Simulation summary

* ordered Cd₀.₅Zn₀.₅Te (#156): DFT-PBEsol enthalpy of formation -0.4 eV per atom
* ordered W₀.₅Mo₀.₅O₃ (#38), +2.4% shear strain between [100] and [010]: DFT-PBEsol (remark: doubtful) mean nearest-neighbour (NN) spacing 1.796 angstrom, minimum distance from W to its nearest neighbors 1.793 angstrom, maximum first-shell W–neighbour separation r_max 2.101 angstrom
* zincblende CdS (#216): GW (G0W0@LDA) theoretical Eg (direct) 2.130 eV; vs observed: band gap = 2.42 eV (sphalerite, 298 K)
* Pt₃Zn₃SnSb (#25): DFT-PBE enthalpy of formation -0.2 eV per atom
* BaSrZrTiO6 (Pmm2), -2.4% uniaxial strain along [001], other dimensions held: DFT-PBEsol strain energy 7.790 meV atom⁻¹, σ_uniaxial (tensile > 0) -7.816 GPa
* ordered Cd₀.₅Hg₀.₅ZrS₃ (#155), +1.6% biaxial strain in the (0001) plane: PBE0@PBE theoretical Eg (direct) 2.787 eV
* TaSnSe₄ (#164): DFT (LDA) (remark: doubtful: it includes the strain energy of another functional's geometry) enthalpy of formation -0.4 eV per atom
* TiCoBi (#216), on the lattice of ZrCoBi: DFT (r2SCAN) (remark: doubtful; without LO-TO splitting) highest-frequency Γ mode without LO–TO splitting 195 cm⁻¹